DFT results

HSE06 run on 4H-SiC (P63mc), S on C's site next to vanadium (V, which isn't a vacancy) on Si's site, 4H polytype, charge 0, spin 3/2, on the quasi-cubic site of C and the quasi-cubic site of Si, about Cs symmetry, nucleus: C with 3 Si at 1.81 to 1.83 Å and 1 V at 2.04 Å, 2.04 Å from the atom with the most spin, mean of 2 alike finished: isotropic ¹³C hyperfine coupling constant = -9.46 MHz, dipolar ¹³C hyperfine coupling constant T (A∥ = a_iso + 2T) = -0.76 MHz, spin density integrated over the atom's Voronoi cell = 0.042 electrons, site-projected net spin of s character (PAW sphere) = -0.004 electrons, PAW-sphere p spin population of the atom = -0.007 electrons